{"formula": "an O vacancy near the interface of Al2O3 on In-terminated InP(001)", "case": "5.8 Å into the amorphous Al2O3 from interface 1, the upper cation-terminated (001) face of InP against Al2O3, at a site bonded to 3 Al", "xc": "DFT-r2SCAN", "remark": "one site in one model; shallow levels aren't counted; a nearby site is lower; a lower state of another sort isn't counted; a lower structure may be missing", "stable charge from the valence band maximum to the conduction band minimum of InP [e]": 2}